Calculated properties

crystal	symmetry	system	functional	remark	minimum nearest-neighbour distance [Å]
Rb2Na3Br5	C2/m	-	HSE06	-	2.865
LiMgCl2Br	P2_1/m	(001) surface plane, slab thickness = 9.0 Å	HSE06	doubtful: two programs disagree under PBEsol	2.404
Zn6S5Te	C2	-	HSE06	-	2.347
MgSc5N6	C2/m	-	r2SCAN	-	2.202